Computed values

PET-MAD-S 1.6+D3(BJ) (machine-learned potential) gives niobium(IV) bromide (NbBr₄) in C2/m a formation energy of -1.27 eV/atom.